Simulation summary

DFT (PBEsol) run on Ti3Nb3Ge2Si in P-62m, (10-10) surface plane, 5.9-Å-thick slab finished: density of states N(E) averaged over approximately EF ± 0.2 eV = 1.190 states/eV per atom